compound	system	method	average Bader charge of Mg [e]	average Bader charge of Zr [e]	average Bader charge of O [e]
orthorhombic antipolar ZrO2 (space group No. 61, Pbca) containing magnesium on 3.12% of its cation sites and charge-balancing oxygen vacancies on 1.56% of its O sites	+3% biaxial strain relative to the polar phase's (111) plane, lowest-energy orientation for this phase, one Zr31MgO63 SQS cell	r2SCAN+rVV10	1.77	2.69	-1.35